Computed values

formula & space group & theory & remark & result \\
\hline
Mg$_{2}$Si$_{2}$PSb$_{2}$As & C2, #5 & LDA & - & hole eff. mass (directional harmonic avg.) 0.192 m0; mixing energy relative to Mg$_{2}$Si$_{2}$PAs$_{3}$ and Mg$_{2}$Si$_{2}$PSb$_{3}$ in the C2 structure 22.54 meV atom⁻¹ \\
MgZn$_{2}$Al$_{2}$O$_{6}$ & R3m, #160 & r2SCAN & - & hole eff. mass (directional harmonic avg.) 1.215 m0 \\
SrAg$_{2}$Se$_{2}$ & P$\bar{3}$m1, #164 & optB88-vdW & - & hole eff. mass (directional harmonic avg.) 0.194 m0 \\
BaAlGaO$_{4}$ & Cc, #9 & r2SCAN+D4 & - & hole eff. mass (directional harmonic avg.) 1.670 m0; highest Γ-point phonon frequency of the simulation cell 897.7 1/cm; mixing energy relative to BaAl$_{2}$O$_{4}$ and BaGa$_{2}$O$_{4}$ in the Ama2 structure 4.117 meV atom⁻¹ \\
MgCd$_{5}$S$_{4}$Te$_{2}$ & Cm, #8 & r2SCAN & doubtful & hole eff. mass (directional harmonic avg.) 0.698 m0 \\
CdZn2In2O6 & R3m & AM05+U & - & hole eff. mass (directional harmonic avg.) 1.011 m0 \\
TlNaS & P4/nmm, #129 & LDA & doubtful & hole eff. mass (directional harmonic avg.) 0.640 m0 \\
Rb$_{2}$KTlCl$_{4}$ & P2/m, #10 & r2SCAN & doubtful & hole eff. mass (directional harmonic avg.) 1.982 m0 \\
GeSbO$_{2}$I & I4mm, #107 & revTPSS & - & hole eff. mass (directional harmonic avg.) 1.120 m0 \\
Rb$_{2}$K$_{2}$BeP$_{2}$ & R$\bar{3}$m, #166 & TM & - & hole eff. mass (directional harmonic avg.) 1.876 m0 \\
LuHBrI & P6$_{3}$mc, #186 & rVV10 & - & hole eff. mass (directional harmonic avg.) 0.873 m0; Hill-averaged shear modulus G$_{H}$ 17.24 GPa; aggregate Young's modulus Y (VRH) 43.70 GPa; elastic tensor component C$_{11}$ 92.57 GPa; elastic tensor component C$_{12}$ 26.38 GPa \\
Li$_{3}$MoS$_{3}$F$_{3}$ & R3, #146 & BEEF-vdW & - & hole eff. mass (directional harmonic avg.) 0.457 m0 \\
CaGa$_{2}$Se$_{2}$Te$_{2}$ & C2, #5 & LDA & - & hole eff. mass (directional harmonic avg.) 1.021 m0 \\
Ba4SbBr5 & Immm & PBEsol & - & hole eff. mass (directional harmonic avg.) 0.559 m0; Hill-averaged shear modulus G$_{H}$ 10.53 GPa; aggregate Young's modulus Y (VRH) 27.37 GPa; highest Γ-point phonon frequency of the simulation cell 128.5 1/cm; Poisson's ratio (Hill) 0.299; speed of sound (longitudinal, polycrystalline) 2.896 km/s \\
ScSb$_{3}$Se$_{2}$Te$_{4}$ & Pm, #6 & r2SCAN+D3(BJ) & - & hole eff. mass (directional harmonic avg.) 0.236 m0 \\
Ag$_{2}$ZnSnS$_{4}$ & Pc, #7 & PBEsol+D3(BJ) & - & hole eff. mass (directional harmonic avg.) 0.298 m0 \\
CsRb2KS2 & P-4m2 & SCAN+rVV10 & - & hole eff. mass (directional harmonic avg.) 2.384 m0; mixing energy relative to Rb$_{3}$KS$_{2}$ and Cs$_{3}$KS$_{2}$ in the P$\bar{4}$m2 structure 2.643 meV atom⁻¹ \\
Al$_{3}$AsSb$_{2}$ & P$\bar{4}$m2, #115 & PBEsol & - & hole eff. mass (directional harmonic avg.) 0.185 m0; Hill-averaged shear modulus G$_{H}$ 31.66 GPa; aggregate Young's modulus Y (VRH) 80.53 GPa; elastic tensor component C$_{11}$ 107.5 GPa; elastic tensor component C$_{12}$ 25.35 GPa \\
CdZnGeSe$_{4}$ & I$\bar{4}$, #82 & TASK & doubtful & hole eff. mass (directional harmonic avg.) 0.437 m0 \\
AgTlSe$_{2}$O$_{8}$ & C2/m, #12 & TASK & doubtful & hole eff. mass (directional harmonic avg.) 3.292 m0 \\
Sc2InAlN4 & C2/m & LDA & - & hole eff. mass (directional harmonic avg.) 0.636 m0 \\
ScIn$_{2}$AlO$_{6}$ & C2/m, #12 & r2SCAN & - & hole eff. mass (directional harmonic avg.) 1.391 m0 \\
LiAgB$_{2}$S$_{4}$ & I$\bar{4}$, #82 & r2SCAN & - & hole eff. mass (directional harmonic avg.) 1.085 m0; highest Γ-point phonon frequency of the simulation cell 664.3 1/cm; mixing energy relative to LiBS$_{2}$ and AgBS$_{2}$ in the I$\bar{4}$2d structure 2.547 meV atom⁻¹ \\
MgZn$_{7}$SSe$_{7}$ & P3m1, #156 & r2SCAN+rVV10 & - & hole eff. mass (directional harmonic avg.) 0.416 m0 \\